Calculated properties

1. Al4In3AsSb6 (R3m, No. 160), neutral indium vacancy (V(In)) (next to 1 As and 3 Sb), cell size N_atoms = 42: PBEsol0 theoretical gap between filled and empty levels 0.000 eV
2. BeSrAsH (P4/nmm, No. 129), neutral hydrogen self-interstitial (H(i)), 32-atom supercell, elemental reference states: LAK (remark: doubtful: it includes the strain energy of another functional's geometry) defect formation energy 1.97 eV
3. Mo2Si5C7 (R3m), In substituting for Mo (site 2 of 2), 25% In: GGA-PBEsol density of states within about 0.4 eV of the Fermi level 0.220 states/eV per atom
4. IrSrSi(100) surface (P4/nmm, No. 129), 12.2 Å slab: LDA density of states within about 0.2 eV of the Fermi level 0.659 states/eV per atom